Simulation summary

With DFT-r2SCAN, we obtain for Sc16Mg32Cu16N (P4/mmm) (no spin) a crystallographic density Dx of 3.36 g/cm^3, a crystal binding energy relative to isolated atoms of 3.01 eV/atom and a total DOS at the Fermi energy of 0.682 per eV per atom. With DFT-r2SCAN, we obtain for B3 Be1 Hf2 (Pmm2) a crystallographic density Dx of 10.49 g/cm^3, a decomposition energy (negative if stable) of 4 meV atom⁻¹, a crystal binding energy relative to isolated atoms of 6.73 eV/atom and a total DOS at the Fermi energy of 0.22 per eV per atom. With DFT-r2SCAN, we obtain for MnZn15 (P-6m2) a crystallographic density Dx of 7.65 g/cm^3, a decomposition energy (negative if stable) of 7 meV atom⁻¹, a crystal binding energy relative to isolated atoms of 1.60 eV/atom and a total DOS at the Fermi energy of 0.21 per eV per atom. With r2SCAN+rVV10, we obtain for S1 Se1 Si1 (P2₁/c) a crystallographic density Dx of 3.08 g/cm^3, a decomposition energy (negative if stable) of 6 meV atom⁻¹ and a crystal binding energy relative to isolated atoms of 4.14 eV/atom. When S1 Se1 Si1 (phase not stated) is measured, the density is 2.67 g/cm³ (orthorhombic, shock-synthesised, X-ray density). Calculations on Al7 Cu24 Ge1 (Imm2) with DFT-r2SCAN yield a crystallographic density Dx of 7.67 g/cm^3, a decomposition energy (negative if stable) of 5 meV atom⁻¹, a crystal binding energy relative to isolated atoms of 4.00 eV/atom and a total DOS at the Fermi energy of 0.30 per eV per atom. Calculations on F5 O1 S1 Sm3 (Pm) with DFT-r2SCAN yield a crystallographic density Dx of 6.62 g/cm^3 and a decomposition energy (negative if stable) of -2 meV atom⁻¹. With DFT-r2SCAN, we obtain for Bi3 O7 Sb1 (P1̄) a crystallographic density Dx of 8.65 g/cm^3, a decomposition energy (negative if stable) of -13 meV atom⁻¹ and a crystal binding energy relative to isolated atoms of 4.09 eV/atom. Calculations on Ti6Ni7Ga16 (Fm-3m) with BEEF-vdW yield a crystallographic density Dx of 7.06 g/cm^3, a decomposition energy (negative if stable) of 40 meV atom⁻¹ and a total DOS at the Fermi energy of 0.33 per eV per atom.